crystal & symmetry & functional & result \\
\hline
Bi3Pd2Ca2 & C2/m & r²SCAN+rVV10 & magnitude of the Pd quadrupole coupling constant 32.4 MHz; highest ν_NQR(Pd) 8.63 MHz \\
Tl5I2Cl3 & C2/m & r²SCAN+rVV10 & Bader volume averaged over Tl sites 32.4 Å^3; Bader volume averaged over I sites 49.6 Å^3; Bader volume averaged over Cl sites 32.7 Å^3 \\
NbFr2IBr5 & I4mm & r²SCAN+rVV10 shifted to the HSE06 gap & long-wavelength limit of the optical refractive index n_∞ 2.05; optical permittivity ε_opt 4.20; optical constant n at 589 nm 1.97; birefringence in the long-wavelength limit 0.059; double refraction for 589 nm light 0.074; direct absorption edge (α = 1 μm⁻¹) 1.56 eV \\
Ca2PtIrO6 & C2/m & r²SCAN shifted to the HSE06 gap & real part of the refractive index at 589 nm with the electric field 4° off the a axis 2.38; refractive index n along [010] at λ = 589 nm 2.88; refractive index at 589 nm for light polarized nearly perpendicular to the ab plane 3.51 \\